Q: What does anisotropic Eliashberg theory in r2SCAN give for HfZr₅N₆ (space group C2/m, monoclinic)?
A: The anisotropic Migdal–Eliashberg critical temperature T_c calculated with r²SCAN is 13.1 K.

As measured, Rh2P (Fm-3m) has a superconducting temperature of 1.3 K (C1).
Q: What does anisotropic Eliashberg theory in r2SCAN give for Rh₂P (space group Fm3̄m, cubic)?
A: The anisotropic Migdal–Eliashberg critical temperature T_c calculated with r²SCAN is 0.0 K.